First-principles data

formula  space group  case  method  remark  γ$_{surf}$ [J m⁻²]
RhSn$_{2}$(101)  I4/mcm  d$_{slab}$ = 8.5 Å  HISS  doubtful: it includes the strain energy of another functional's geometry  0.9
AlB2-type GdB$_{2}$(11$\bar{2}$0)  -  d$_{slab}$ = 4.9 Å  GGA-PBEsol  -  2.2
Mg$_{3}$ZnAl$_{3}$Ge$_{2}$(10$\bar{1}$0)  P$\bar{6}$2m  d$_{slab}$ = 17.5 Å  HSE06  doubtful: it includes the strain energy of another functional's geometry  0.8
CsZnBr$_{3}$(110)  C2/m  d$_{slab}$ = 7.7 Å  WC  doubtful: it includes the strain energy of another functional's geometry  0.1
Sc$_{3}$ZnAl$_{2}$(110)  P4/mmm  d$_{slab}$ = 9.3 Å  HSE06  doubtful: it includes the strain energy of another functional's geometry  1.4
RbCl$_{2}$F(010)  Cm  d$_{slab}$ = 4.6 Å  HISS  doubtful: it includes the strain energy of another functional's geometry  0.1
Ga$_{6}$P$_{2}$As$_{3}$Sb(010)  Cm  d$_{slab}$ = 6.0 Å  r²SCAN  -  0.7
corundum-type V$_{2}$O$_{3}$(10$\bar{1}$1)  R$\bar{3}$c  d$_{slab}$ = 4.0 Å  BEEF-vdW  doubtful: it includes the strain energy of another functional's geometry  1.2
YbNi$_{2}$B$_{2}$C(100)  I4/mmm  d$_{slab}$ = 3.5 Å  HSE06  doubtful: it includes the strain energy of another functional's geometry  1.9
CdZn$_{4}$S$_{4}$Se(100)  I$\bar{4}$m2  d$_{slab}$ = 7.8 Å  GGA-PBEsol  -  0.5
Ba$_{2}$MgSeO$_{6}$(110)  Fm$\bar{3}$m  d$_{slab}$ = 8.4 Å  r²SCAN  -  1.2
In$_{4}$GaP$_{4}$Sb(100)  Imm2  d$_{slab}$ = 8.4 Å  SevenNet-0 (machine-learned potential)  -  0.4
NbRuCu(110)  I4mm  d$_{slab}$ = 6.8 Å  r²SCAN  -  2.2
LaAsP  P21/c  (110) surface, 10.1 Å film  HSEsol+SOC  doubtful: it includes the strain energy of another functional's geometry  1.2
Rh$_{8}$Cu(100)  I4/mmm  d$_{slab}$ = 8.0 Å  PET-OMat-S (machine-learned potential)  -  2.3
cubic Zr$_{2}$C(001)  -  d$_{slab}$ = 7.0 Å  GGA-PBEsol  -  1.9